DFT results

Q: What does r2SCAN+rVV10 give for chalcopyrite silver indium telluride?
A: The cohesive energy (E<sub>c</sub>) is 3.03 eV/atom.
In the lab, it shows a cohesive energy of 2.68 eV per atom (heat of atomization).

Q: What does diffusion Monte Carlo give for rock-salt magnesium oxide (on the r2SCAN structure)?
A: The cohesive energy (E<sub>c</sub>) is 5.14 eV/atom.
In the lab, it shows a cohesive energy of 5.225 eV per atom.